DFT results

Calculations on HfCl4 adsorbed on a-TiO$_2$ (4.1 OH/nm²) (1.46 nm² surface unit cell) with transition-state theory on rev-vdW-DF2//r²SCAN+rVV10 (remark: not checked against measurements; one patch of a glass that a learned potential made) yield an Arrhenius E$_a$ for molecular desorption at 250 °C of 1.61 eV, a log10 of the rate constant for non-dissociative desorption in s⁻¹ at 150 °C of -1.6, a log10 of the rate constant for non-dissociative desorption in s⁻¹ at 250 °C of 2.1, a log10 of the rate constant for non-dissociative desorption in s⁻¹ at 350 °C of 4.6 and a log10 of the rate constant for non-dissociative desorption in s⁻¹ at 450 °C of 6.4.
Calculations on the gas-phase dissociative ionization e⁻ + tBuF → CH3CF(CH2)CH3⁺ (rearranged) + H + 2 e⁻ (parent molecule: tert-butyl fluoride) with B2GP-PLYP-D3(BJ)//ωB97X-D3(BJ) (remark: this method's mean absolute error is over its lab check's limit) yield a thermodynamic threshold (T = 0 K) of 11.21 eV.
Calculations on the second intermediate in the aqueous cleavage of the Si-O bond of Si(OH)2-O in the ring Si(OH)2O(SiH2O)4 (a cluster model of SiO2) by water (3 further explicit waters, in pure water, associative path; at this point: adduct) with ωB97M-V/SMD//B3LYP-D4 yield a Wiberg bond order between the central Si and the leaving O of 0.48, an intrinsic atomic orbital (IAO) charge on the Si center of 1.86 e and an IAO-derived partial atomic charge on the O being displaced of -0.97 e.
Calculations on the gas-phase dissociation LaMe2⁺ → LaMe⁺ + CH3 with ωB97M-V//ωB97X-D3(BJ) (remark: not checked against measurements) yield a dissociation energy at 0 K of 2.76 eV.
With transition-state theory on r²SCAN+rVV10, we obtain for the reaction O-H* + MoCl5 → O-MoCl4* + HCl at a full inhibitor layer of butyl(dimethylamino)dimethylsilane (bound by SiMe2(nBu)(NMe2) + H* → SiC6H15* + C2H7N; 2.1 per nm²), less one molecule per cell, on a-SiO$_2$ (4.1 OH/nm²) (surface cell area 1.45 nm², p = 10 Pa) (remark: not checked against measurements; one patch of a glass that a learned potential made; the slab has a lower form; with estimated vibrations) an Arrhenius activation energy for reaction from the adsorbed state (400 °C) of 0.53 eV, a log10(A / s⁻¹) for the reaction from the adsorbed state at 400 °C of 11.6, a decadic logarithm of the rate coefficient in s⁻¹ for reaction out of the adsorbed state at 400 °C of 7.6, a common logarithm of the rate coefficient for the reverse process (per second) at 400 °C of 6.6, an Arrhenius desorption energy E$_{des}$ of the gaseous product, T = 400 °C of 0.25 eV and a log10 of the pre-exponential of the product desorption step in s⁻¹ at 400 °C of 14.3.
Calculations on the gas-phase reaction N2H4 → NHNH + H2 with PBE0-D3(BJ) (remark: not checked against measurements) yield a ΔH$_{rxn}$ at 298 K of 127.4 kJ/mol and a reaction entropy change, ΔS$_r$, at 298 K and 1 bar of 112 J/(mol K).
With r²SCAN, we obtain for a Tc-on-Ga substitution in β-gallium sesquioxide [C2/m] (Ga site, CN = 6 (O), d_avg = 2.00 Å, M = 1 μB (q = +3), 2 μB (q = +2), metastable at q = +3) (remark: one charge would lose its carrier to a band) a ΔQ in the one-dimensional configuration coordinate diagram (+3/+2) of 1.87 amu^½ Å and a largest atomic displacement between the +3 and +2 charge states of 0.12 Å.
Calculations on ZnCl$_2$⁻ formation from gaseous ZnCl$_2$(CO) by electron-induced dipolar dissociation with loss of CO⁺ with B2GP-PLYP-D3(BJ)//ωB97X-D3(BJ) (remark: not checked against measurements) yield a thermodynamic threshold (T = 0 K) of 13.11 eV.
Calculations on gaseous SH(OEt) (name: ethoxohydridosulfur) with CCSD(T)//ωB97X-D3(BJ) (remark: not checked against measurements) yield a vertical ionization energy of 9.47 eV, an adiabatic ionisation potential (AIP) of 8.72 eV, an electron affinity E(optimized neutral) − E(optimized anion) of 0.23 eV and a first VDE of the corresponding monoanion of 2.26 eV.
Calculations on the reaction BuNH2 → C4H10N* + H* (by C-H scission; BuNH2 = butylamine) on bare W(110) surface (surface cell area 1.13 nm², p = 10 Pa) with transition-state theory on rev-vdW-DF2//r²SCAN+rVV10 (remark: this method missed its lab check on sticking probabilities; assumes that the H is carried off) yield a log10(r$_{net}$ / s⁻¹) per site at 150 °C, competing reactions neglected of 4.5, a log10(r$_{net}$ / s⁻¹) per site at 250 °C, competing reactions neglected of 4.4, a log10(r$_{net}$ / s⁻¹) per site at 350 °C, competing reactions neglected of 4.4 and a log10(r$_{net}$ / s⁻¹) per site at 450 °C, competing reactions neglected of 4.4.
With PBEsol (partly with r²SCAN force constants) + T-matrix and Boltzmann transport, we obtain for a H substitutional on P (HP) in zinc-blende indium monophosphide (charge state +2, off-center H, free-carrier scattering neglected, defect concentration 1×10²⁰ cm⁻³) (remark: the same calculation in r2SCAN missed its lab check on dopants that give free carriers; the defect's scattering is probably a little low) a mean defect scattering rate of 0.5 THz phonons of 0.51 ns⁻¹, a mean defect scattering rate of 1 THz phonons of 23 ns⁻¹, a mean defect scattering rate of 1.5 THz phonons of 110 ns⁻¹, a mean defect scattering rate of 2 THz phonons of 77 ns⁻¹ and a mean defect scattering rate of 3 THz phonons of 150 ns⁻¹.
Calculations on the appearance of Cl⁺ from gaseous IrCl(CO)$_2$ under electron impact (co-products: Ir(CO)$_2$ + 2 e⁻) with r²SCAN-D4//ωB97X-D3(BJ) (remark: not checked against measurements) yield a thermodynamic threshold (T = 0 K) of 17.21 eV.
Calculations on the surface reaction Al(N(CH$_3$)$_2$)3F(ads) → Al(N(CH$_3$)$_2$)3(ads) + F(ads) on IrAl(110) with mixed Al/Ir termination with optB88-vdW//rev-vdW-DF2 (remark: this method puts whole depositions too far uphill) yield a reaction energy relative to isolated adsorbed species, without coadsorbate interactions of 0.37 eV.
Calculations on an adlayer of IrCp on Ir(211) (1.82 nm² cell) with rev-vdW-DF2 (remark: lies above a mixture of thinner and denser layers in rev-vdW-DF2) yield a Φ(θ = 3.8 nm⁻²) of 3.58 eV and an average QTAIM (Bader) charge per adsorbate at 3.8 nm⁻² of 0.01 e.
With B2GP-PLYP-D3(BJ)//ωB97X-D3(BJ), we obtain for the SiH$_2$ + H channel of gas-phase SiH$_3$ dissociation (remark: not checked against measurements) a BDE at 0 K of 2.95 eV.
With r²SCAN+rVV10, we obtain for a vanadium substitutional on In in ZB indium monoarsenide a N$_{unpaired}$ (q = 0) of 2 and a local magnetic moment on the V atom in charge state 0, within its PAW sphere of 1.96 μB.
With r²SCAN+rVV10 on rev-vdW-DF2 geometries, we obtain for one Sb atom on free-standing monolayer 1H-TaS2 with one S vacancy in the upper face (remark: not checked against measurements; noisy, as this method makes the sheet falsely magnetic) a top-to-bottom penetration barrier (E$_b$) from the as-landed adsorbed state of 3.87 eV and a ΔE‡ for upward passage through the sheet, relative to the landing site on the lower face of 2.82 eV.
Calculations on m-ZrO$_2$ (P21/c) (lattice-matched to the polar phase's (001) plane under +2% biaxial strain, in its own preferred orientation by energy) with LDA (remark: not checked against measurements) yield a film energy relative to the polar orthorhombic phase (Pca2_1) film of -71.6 meV per formula unit.
With transition-state theory on PBEsol with r²SCAN+rVV10's prefactor, we obtain for a single Mo adatom at a close-packed step, with Ag in every second site of its edge, of Mo(110) (remark: the same calculation in r2SCAN+rVV10 missed its lab check on barriers; the adatom is metastable, as it's lower once it enters or rearranges the surface; the added element's arrangement is assumed) a per-path rate constant for hopping along the foot of the step at 25 °C of 0.0051 s⁻¹, a per-path rate constant for hopping along the foot of the step at 100 °C of 4.3 s⁻¹, a per-path rate constant for hopping along the foot of the step at 250 °C of 9600 s⁻¹ and a per-path rate constant for hopping along the foot of the step at 400 °C of 680000 s⁻¹.
With B3LYP-D4/C-PCM with no outer waters, we obtain for aqueous [IrCl4(H2O)2]⁻ (octahedral, singlet) a d(O–H) of the most positively charged hydrogen of 0.974 Å, an E$_{ZPE}$ of 146.6 kJ/mol and a coordination number of Ir of 6.
Calculations on a Zn atom (bonded to 4 O at 1.92 to 2.07 Å) in amorphous 2:1:2 indium-gallium-zinc oxide (quenched sample no. 1, free of defects) with HSE06 on r²SCAN geometries (remark: such values missed their lab check; a learned potential made the glass) yield a ⁶⁷Zn NMR quadrupolar coupling parameter C_Q of -23.7 MHz.
Calculations on the gas-phase reaction BFCl2 → BFCl + Cl with PBE0-D3(BJ) (remark: not checked against measurements) yield a bond dissociation enthalpy at 298 K of 497.1 kJ/mol and a ΔS(298 K, 1 bar) for the reaction of 142 J/(mol K).
With r²SCAN+rVV10, we obtain for single Co atom on freestanding pristine monolayer 1T-HfS$_2$ (at the relaxed adatom position) a q$_{Bader}$(Co) of 0.42 e, a Hirshfeld moment on Co of 1.35 μB, a total spin moment M$_{tot}$ of 1 μB, a shortest cobalt–sulfur distance of 2.18 Å and a shortest cobalt–hafnium distance of 2.81 Å.
With PBE0-D3(BJ)//ωB97X-D3(BJ), we obtain for the gas-phase reaction CH3CH2OH + cyclo[OSiH2OSiH2OSiH2] → CH3CH2OSiH2OSiH2OSiH2OH (second reactant: a molecular model of a siloxane ring of three Si; surface modeled: silica) (remark: not checked against measurements) an enthalpy of activation at 298 K (singlet pathway, from separated reactants) of 74.7 kJ/mol.